| Compound | Case | Functional | Remark | Isotropic ⁷⁵As hyperfine coupling a [MHz] | Axial ⁷⁵As hyperfine coupling b (A∥ = a + 2b) [MHz] |
|---|---|---|---|---|---|
| cubic GaAs | (v$_{As}$–H$_{i}$) defect complex, charge -1, spin 1/2, about C1 symmetry, nucleus: As with 4 Ga at 2.44 to 2.48 Å, 2.48 Å from the atom with the most spin | DD-PBE0 on HSE06 geometries | this charge is never the stable one; the isotropic part lacks core polarization | 127 | 15.9 |